Computed values

r²SCAN+D3(BJ) gives Ge3S4Te2 [P3m1] a density of 4.998 g cm⁻³, an average distance from each atom to its closest neighbor of 2.533 Å, a lattice constant a of 3.455 Å, a c of 19.33 Å and a mean distance between the Ge site and its first-shell neighbors of 2.408 Å. HSE06 predicts that Ba2AgLiTe2F2 [P-4m2] has a density of 5.673 g cm⁻³, an average distance from each atom to its closest neighbor of 2.761 Å, a lattice constant a of 4.521 Å, a c of 9.778 Å and an avg. NN distance at the Li site (4 neighbors) of 2.847 Å. HSE06 gives RbLuTe2 [P63/mmc] a density of 5.872 g cm⁻³, an average distance from each atom to its closest neighbor of 3.209 Å, a lattice constant a of 4.446 Å, a c of 17.04 Å and an avg. NN distance at the Rb site (6 neighbors) of 3.645 Å. r²SCAN+rVV10 predicts that Cs2Sc2As2O [I4/mmm] has a density of 4.715 g cm⁻³, an average distance from each atom to its closest neighbor of 2.733 Å, a lattice constant a of 4.381 Å, a c of 19.14 Å and an avg. NN distance at the Cs site (14 neighbors) of 3.897 Å. HSE06 gives Fe4As3PSe4 [P1] (P1 ordering, 40% unlike pairs) a density of 7.302 g cm⁻³, an average distance from each atom to its closest neighbor of 2.308 Å, a lattice constant a of 6.411 Å, a b-axis length of 8.202 Å and a c of 8.203 Å. PBEsol predicts that Zr8Pt4Zn3Hg [Immm] has a density of 10.93 g cm⁻³, an average distance from each atom to its closest neighbor of 2.870 Å, a lattice constant a of 6.108 Å, a b-axis length of 7.955 Å, a c of 11.92 Å and an avg. NN distance at the Pt site (12 neighbors) of 2.951 Å. r²SCAN+rVV10 gives 1T-TiSeS [P3m1] a density of 4.243 g cm⁻³, an average distance from each atom to its closest neighbor of 2.462 Å, a lattice constant a of 3.476 Å, a c of 5.942 Å and an avg. NN distance at the Ti site (6 neighbors) of 2.487 Å. r²SCAN+D3(BJ) predicts that Zr4S5Te3 [Pm] has a density of 4.795 g cm⁻³, an average distance from each atom to its closest neighbor of 2.638 Å, a lattice constant a of 6.535 Å, a b-axis length of 3.786 Å, a c of 12.72 Å and a conventional-cell β of 92.51 deg. r2SCAN predicts that AlHfTaO6 [P42nm] has a density of 8.110 g cm⁻³, an average distance from each atom to its closest neighbor of 1.946 Å, a lattice constant a of 4.653 Å, a c of 9.125 Å and an avg. NN distance at the Hf site (6 neighbors) of 2.070 Å. PBEsol predicts that Co2Pd3Ni3 [Pmmm] has a density of 10.50 g cm⁻³, an average distance from each atom to its closest neighbor of 2.531 Å, a lattice constant a of 3.602 Å, a b-axis length of 3.677 Å, a c of 7.323 Å and an avg. NN distance at the Co site (12 neighbors) of 2.579 Å. r2SCAN predicts that SrCu2SbF8 [P-1] has a density of 4.839 g cm⁻³, an average distance from each atom to its closest neighbor of 2.049 Å, a lattice constant a of 4.028 Å, a b-axis length of 5.363 Å, a c of 7.906 Å and an avg. NN distance at the Sb site (8 neighbors) of 2.325 Å. r2SCAN gives TiRu3 [Pm-3m] a density of 10.41 g cm⁻³, an average distance from each atom to its closest neighbor of 2.705 Å, a lattice constant a of 3.825 Å and an avg. NN distance at the Ti site (12 neighbors) of 2.705 Å. r2SCAN predicts that Sc2InSbO6 [R3] has a density of 5.502 g cm⁻³, an average distance from each atom to its closest neighbor of 2.106 Å, a lattice constant a of 5.562 Å, a c of 14.28 Å and an avg. NN distance at the In site (3 neighbors) of 2.195 Å. r2SCAN predicts that La2Hg6SiGe [Amm2] has a density of 10.88 g cm⁻³, an average distance from each atom to its closest neighbor of 2.792 Å, a lattice constant a of 6.409 Å, a b-axis length of 6.410 Å, a c of 11.76 Å and a mean distance between the Hg site and its first-shell neighbors of 2.808 Å. r2SCAN predicts that CdBi2O6 [P-31m] has a density of 8.133 g cm⁻³, an average distance from each atom to its closest neighbor of 2.145 Å, a lattice constant a of 5.556 Å, a c of 4.783 Å and an avg. NN distance at the Cd site (6 neighbors) of 2.346 Å. r²SCAN+D3(BJ) predicts that C6F6 [P21/c] has a density of 2.151 g cm⁻³, an average distance from each atom to its closest neighbor of 1.327 Å, a lattice constant a of 6.384 Å, a c of 13.75 Å, a conventional-cell β of 115.1 deg and a mean distance between the F site and its first-shell neighbors of 1.327 Å. In experiments on C6F6 (phase not stated), the density is 2.7 g/cm³. r2SCAN predicts that In6AlPSb6 [Imm2] has a density of 5.350 g cm⁻³, an average distance from each atom to its closest neighbor of 2.722 Å, a lattice constant a of 4.513 Å, a b-axis length of 31.89 Å, a c of 6.372 Å and an avg. NN distance at the In site (4 neighbors) of 2.801 Å. r2SCAN gives Mg2TaN3 [Cmce] a density of 5.946 g cm⁻³, an average distance from each atom to its closest neighbor of 1.961 Å, a lattice constant a of 5.737 Å, a b-axis length of 10.69 Å, a c of 9.895 Å and an avg. NN distance at the Ta site (4 neighbors) of 1.952 Å. PBEsol predicts that LiAgSnN2 [P-4m2] has a density of 6.310 g cm⁻³, an average distance from each atom to its closest neighbor of 2.158 Å, a lattice constant a of 3.693 Å, a c of 5.046 Å and an avg. NN distance at the Sn site (4 neighbors) of 2.098 Å. r2SCAN predicts that ScRh4Al3 [Pmmm] has a density of 7.961 g cm⁻³, an average distance from each atom to its closest neighbor of 2.592 Å, a lattice constant a of 3.073 Å, a b-axis length of 4.273 Å, a c of 8.538 Å and an avg. NN distance at the Al site (14 neighbors) of 2.796 Å. PBEsol gives TaTiCoIn [P4mm] a density of 10.51 g cm⁻³, an average distance from each atom to its closest neighbor of 2.638 Å, a lattice constant a of 2.859 Å, a c of 7.782 Å and an avg. NN distance at the Ta site (13 neighbors) of 2.880 Å. r2SCAN gives Cd3Al2O6 [R3m] a density of 5.921 g cm⁻³, an average distance from each atom to its closest neighbor of 2.017 Å, a lattice constant a of 3.219 Å, a c of 45.66 Å and an avg. NN distance at the Cd site (4 neighbors) of 2.146 Å. PBEsol gives Rb2CoF4 [I4/mmm] (AFM stacking of FM (001) layers) a density of 4.434 g cm⁻³ and an average distance from each atom to its closest neighbor of 2.258 Å. PBEsol predicts that NaS [Cmce] has a density of 2.084 g cm⁻³, an average distance from each atom to its closest neighbor of 2.466 Å, a lattice constant a of 7.663 Å, a b-axis length of 7.808 Å, a c of 5.865 Å and a mean distance between the S site and its first-shell neighbors of 2.145 Å. Experimentally, NaS (α, Na2O2 type, P-62m) has a density of 2.01 g/cm³. r2SCAN predicts that Ba2LuBiO6 [P4/mmm] (P4/mmm ordering, 67% unlike pairs) has a density of 7.983 g cm⁻³ and an average distance from each atom to its closest neighbor of 2.284 Å. PBEsol gives MnFeNi4Ga2 [P4/mmm] a density of 8.786 g cm⁻³, an average distance from each atom to its closest neighbor of 2.495 Å, a lattice constant a of 3.691 Å, a c of 6.729 Å and an avg. NN distance at the Ni site (12 neighbors) of 2.535 Å. r2SCAN gives Sb4AlN3As2 [Cm] a density of 5.489 g cm⁻³, an average distance from each atom to its closest neighbor of 2.124 Å, a lattice constant a of 13.76 Å, a b-axis length of 3.245 Å, a c of 11.17 Å and a conventional-cell β of 121.1 deg. PBEsol gives InGaAlSb3 [P1] (P1 configuration) a density of 6.001 g cm⁻³, an average distance from each atom to its closest neighbor of 2.737 Å and a c of 10.78 Å. HSE06 predicts that K2CaPbBr6 [Fm-3m] has a density of 3.384 g cm⁻³, an average distance from each atom to its closest neighbor of 3.118 Å, a lattice constant a of 11.65 Å and an avg. NN distance at the K site (12 neighbors) of 4.118 Å. PBEsol gives iron rhodium [Pmma] (remark: not the ground state; doubtful) a density of 10.80 g cm⁻³. r2SCAN predicts that AlTaNi2 [P4/mmm] has a density of 10.51 g cm⁻³, an average distance from each atom to its closest neighbor of 2.513 Å, a lattice constant a of 2.799 Å, a c of 6.559 Å and an avg. NN distance at the Al site (14 neighbors) of 2.669 Å. PBEsol predicts that Mn2FeAs [F-43m] ((110) in-plane biaxial strain of +1%) has a density of 8.825 g cm⁻³, an average distance from each atom to its closest neighbor of 2.432 Å, a minimum first-shell coordination distance d_min of Fe of 2.430 Å, a largest Fe–ligand distance in the first coordination shell of 2.470 Å and an ε_⊥ (normal to the (110) plane) of -0.863 %.